Computed values

Crystal & Symmetry & System & Functional & Result \\
\hline
Cs2UO4 & I4/mmm & +0.75% biaxial strain in the (001) plane & r2SCAN+D3(BJ) & strain energy per atom 1.101 meV atom⁻¹; average in-plane stress (σ$_{xx}$ + σ$_{yy}$)/2 (tensile > 0) 1.127 GPa \\
Ni$_3$Pd$_2$GeSi$_3$ & #38 & +3.6% [010]/[100] shear strain & GGA-PBEsol & computed bandgap 0.00 eV \\
Pt$_7$Co & #225 & spin-restricted & HSE & mean density of states in a window of roughly ±0.4 eV centred on E$_F$ 1.308 states/eV per atom \\
InGaAlSb3 & P3m1 & - & r²SCAN & computed bandgap 0.16 eV \\